Compound	Space group	System	Functional	Volume [Å³ per atom]
BaW2P2Se2	Pmm2, #25	-	r²SCAN+rVV10	23
Fe2Al2Si3	P42	-	r2SCAN meta-GGA	14
Mn2AlO2F3	Pnma, #62	-	r²SCAN+U	12
Ti2SeS2	P21	-	r²SCAN+rVV10	18
Zn3NiTe5	Cm, #8	-	r²SCAN+rVV10	26
RhInSb2	Cmce, #64	-	r²SCAN+rVV10	23
Ta2Fe3Ga	R-3m, #166	-	r2SCAN meta-GGA	14
La12Ni7	Im-3, #204	-	r2SCAN meta-GGA	27
ScHf2TiFe4Sn4	Pm, #6	-	r2SCAN meta-GGA	18
Mn20Al3C6	Fm-3m, #225	-	r2SCAN meta-GGA	11
SiSO4	P21	-	r²SCAN+rVV10	16
Ti2GeO5	Imma	-	r²SCAN+U	12
Y2Zn2TaN5	Cm, #8	-	r2SCAN meta-GGA	13
Fe2AlGe	I4/mmm, #139	-	r2SCAN meta-GGA	13
Cr4Ti5Si3O20	C2	-	r²SCAN+U	12
Cd2AlAsS2	Pmn2_1, #31	-	r²SCAN+rVV10	24
BiSc2O5	Amm2, #38	no spin	r²SCAN+rVV10	14
Bi3O2SeSCl	P4/nmm	-	r²SCAN+rVV10	21
TiFe2B4	Immm, #71	-	r2SCAN meta-GGA	8
SrCrSnAs2	C2/m, #12	-	r2SCAN meta-GGA	25
V3MnCo4	Im-3m, #229	-	r²SCAN+rVV10	12
Tm2CuO4	I4/mmm, #139	-	r²SCAN+U	12
NbCrP3	C2/m, #12	-	r²SCAN+rVV10	15
InNbO3	Pm-3m, #221	-	r2SCAN meta-GGA	13